compound & symmetry & system & functional & result \\
\hline
BN & F-43m & Cu on B's site, charge -1, spin 1/2, about Cs symmetry & r2SCAN on HSE06 geometries & N↑ − N↓ summed over all B atoms 0.01 electrons; N↑ − N↓ summed over all Cu atoms 0.52 electrons; N↑ − N↓ summed over all N atoms 0.47 electrons \\
B1 magnesium oxide & - & F-B pair (F(O)–B(Mg)), net charge -1, electron spin 1/2, roughly Cs local symmetry & r2SCAN on HSE06 geometries & N↑ − N↓ summed over all B atoms 0.65 electrons; N↑ − N↓ summed over all F atoms 0.01 electrons; N↑ − N↓ summed over all Mg atoms 0.11 electrons; N↑ − N↓ summed over all O atoms 0.23 electrons \\